Calculated properties

We ran r2SCAN on Co8TiMn3Ga4 (Pm-3m) and found that its net magnetic moment is 0.88 μB/atom.
When Mg5CoS6 (C2/m) is calculated with TASK, the net magnetic moment is 0.25 μB/atom.
When MnBPb (P21/m) (spins up-down-up-down) is calculated with PBEsol, the net magnetic moment is 0.00 μB/atom.
We ran r2SCAN on Cr2Cu2SbS6 (C2/m) (spiral order, spins rotating in 120° steps) and found that its net magnetic moment is 0.00 μB/atom.
We ran PBEsol on FeCo7 (Fm-3m) ((001) in-plane biaxial strain of -2%) and found that its net magnetic moment is 1.71 μB/atom.
We ran r2SCAN on Fe2CoPt3 (Cmmm) (at 10 GPa) and found that its net magnetic moment is 1.56 μB/atom.
We ran PBEsol on Cs2LiCrBr6 (P-3m1) (spiral order, spins rotating in 120° steps) and found that its net magnetic moment is 0.00 μB/atom.
We ran LDA on full-Heusler MnCo2Al and found that its net magnetic moment is 1.00 μB/atom. Measurements on it find a saturation moment per atom of 1 μB.
When Ag3Mn3VS8 (R-3m) ((0001) in-plane biaxial strain of +0.75%) is calculated with PBEsol, the net magnetic moment is 0.79 μB/atom.
We ran MS-PBEl on PuRu3B2 (P6/mmm) and found that its net magnetic moment is 0.67 μB/atom.
When Co2PtMn (Pmmm) is calculated with PBEsol+SOC (remark: not the ground state), the net magnetic moment is 0.81 μB/atom.
We ran PBEsol+SOC on plutonium oxyfluoride (P4/nmm) and found that its net magnetic moment is 1.56 μB/atom.
When plutonium diselenide (P4/nmm) (ε_biax = +1.5% in the (001) plane, all other strains zero) is calculated with r2SCAN, the net magnetic moment is 1.63 μB/atom.
When Fe4Pt (I4/m) (moments aligned in the same direction) is calculated with PBEsol, the net magnetic moment is 2.19 μB/atom.
We ran LDA on CoPt2 (I4/mmm) ((001) in-plane biaxial strain of +1%) and found that its net magnetic moment is 0.84 μB/atom.
When UPtSn (P-62m) (+0.5% uniaxial strain along [1-100]) is calculated with HISS, the net magnetic moment is 1.04 μB/atom.
We ran MS-B86bl on KU2Te6 (Immm) and found that its net magnetic moment is 0.45 μB/atom.
We ran r2SCAN on Cd2CuC10N4O8H14Cl4 (P-1) and found that its net magnetic moment is 0.02 μB/atom.
We ran PBEsol on MnCr2Co3 (C2/m) (on the lattice of MnPt2Co3) (remark: doubtful) and found that its net magnetic moment is 0.11 μB/atom.
We ran LDA on CdMnTe2 (Cm) ((001) in-plane biaxial strain of +1%) and found that its net magnetic moment is 0.00 μB/atom.
We ran v2-sregTM on TiRuO3 (R-3m) and found that its net magnetic moment is 0.00 μB/atom.
We ran PBEsol+SOC on MnPtSe4 (C2/m) and found that its net magnetic moment is 0.49 μB/atom.
When Ru2CoSi (F-43m) (lattice parameters set to Fe2CoSi values) is calculated with HSEsol, the net magnetic moment is 0.99 μB/atom.
When LaNiO6I (P312) is calculated with BLYP, the net magnetic moment is 0.22 μB/atom.
We ran mBEEF on Pb2CoSbO6 (Fm-3m) (remark: doubtful: the cells may be in different spin or electronic states, so their differences needn't come from the stated change) and found that its net magnetic moment is 0.40 μB/atom.
When CrAu4 (I4/m) (moments aligned in the same direction) is calculated with HISS, the net magnetic moment is 0.87 μB/atom.
We ran HSE03 on Cu2MnGeS4 (I-42m) and found that its net magnetic moment is 0.62 μB/atom.
We ran PBEsol on GdPd2Si2 (I4/mmm) (-4.5% uniaxial deformation along [001]) and found that its net magnetic moment is 1.41 μB/atom.
When C6H16CoN10O8 (P-1) ((001) in-plane biaxial strain of +2.4%) is calculated with r2SCAN+D3(BJ), the net magnetic moment is 0.07 μB/atom.
We ran r2SCAN+SOC on MgMnAu2 (Fm-3m) and found that its net magnetic moment is 1.08 μB/atom.
When Ti2VSSe5 (P3m1) (+3% shear strain between [11-20] and [1-100]) is calculated with OFR2, the net magnetic moment is 0.12 μB/atom.
When CaMnF6 (Fm-3m) is calculated with PBEsol+U, the net magnetic moment is 0.38 μB/atom.